First-principles data

ordered ScRh2In0.5Ga0.5 in P4/mmm; r2SCAN; plasma energy: 3.0 eV; root mean square Fermi speed: 0.61 ×10⁶ m/s; coupling weighted logarithmic mean phonon energy: 17 meV; coupling weighted root mean square phonon energy: 20 meV; lambda times mean square phonon energy: 30 meV²; phonon energy below which half of lambda lies: 18 meV
palladium hexafluoroantimonate (PdSb2F12) in P-1; r2SCAN+rVV10; nearest neighbours (Sb–F): 1.85 Å; nearest neighbours (Pd–F): 2.00 Å
olivine cobalt(II) orthosilicate, at 600 K; r2SCAN+U; lattice thermal conductivity (a): 2.0 W/(m K); lattice thermal conductivity (b): 3.5 W/(m K); lattice thermal conductivity (c): 3.9 W/(m K)
C14 TaCo2 in P63/mmc; r2SCAN; states at Fermi level with spin-orbit coupling: 1.17 per eV per atom; cohesive energy with spin-orbit coupling: 5.69 eV/atom
Zn2MgBaF8 in P-1, p-type transport; r2SCAN with spin–orbit coupling; Seebeck coefficient at 900 K (doping 1e+18 per cm³): 855 μV/K; Seebeck coefficient at 900 K (doping 1e+19 per cm³): 656 μV/K; Seebeck coefficient at 900 K (doping 1e+20 per cm³): 458 μV/K; Seebeck coefficient at 900 K (doping 1e+21 per cm³): 259 μV/K
GaBe2CuTe4 in I-42m, negative charge carriers (e⁻); r2SCAN with spin–orbit coupling (remark: The undoped crystal's own electrons and holes change the coefficient by 10 μV/K or more up to 10¹⁸ per cm³ at 900 K, and the second set's often at heavier doping and lower temperature too. Those values hang on the gap, and on giving electrons and holes the same relaxation time. r2SCAN usually makes a gap too narrow. HSE06 gives these bands a gap of 1.37 eV); Seebeck coefficient at 900 K (doping 1e+18 per cm³): -493 μV/K; Seebeck coefficient at 900 K (doping 1e+19 per cm³): -328 μV/K; Seebeck coefficient at 900 K (doping 1e+20 per cm³): -160 μV/K
CaSnF6 in Fm-3m, holes; HSE06 with spin–orbit coupling (remark: The holes are so heavy that they may hop rather than move in bands, which the calculation assumes); Seebeck coefficient at 600 K (doping 1e+18 per cm³): 876 μV/K; Seebeck coefficient at 600 K (doping 1e+19 per cm³): 678 μV/K; Seebeck coefficient at 600 K (doping 1e+20 per cm³): 480 μV/K; Seebeck coefficient at 600 K (doping 1e+21 per cm³): 280 μV/K
Cs3B6H12Se4Br in P63mc; r2SCAN; electronic permittivity: 3.08; ionic permittivity: 2.62; refractive index: 1.76; birefringence: 0.000; reflectance below the gap: 0.075; electronic polarisability: 43.3 Å³ per formula unit
beta-tin(II) fluoride; r2SCAN; percent change of axes for 1 percent of volume (a): 0.93; percent change of axes for 1 percent of volume (b): -0.39; percent change of axes for 1 percent of volume (c): 0.46
BeCdSe2 in Pmc21; r2SCAN; electron Frohlich coupling: 0.501; electron polaron binding: 17 meV; electron polaron mass: 0.19 m_e; hole Frohlich coupling: 0.982; hole polaron binding: 34 meV; hole polaron mass: 0.64 m_e
InYTeSe in R3m; HSE06; electronic permittivity: 9.25; refractive index: 3.04; birefringence: 0.266; reflectance below the gap: 0.255; electronic polarisability: 21.8 Å³ per formula unit
SnCoRh2 in I4/mmm; PBEsol; resistivity at 300 K (a): 12 μΩ cm; resistivity at 300 K (c): 7.2 μΩ cm